How well do first-principles methods describe spinel MgIn2O4 (Fd-3m)?

Lattice constant a
- calculated, r2SCAN: 8.945 Å
- calculated, PBE: 9.051 Å
- calculated, PBEsol: 8.951 Å
- experiment: 8.81 Å (spinel, inverse spinel)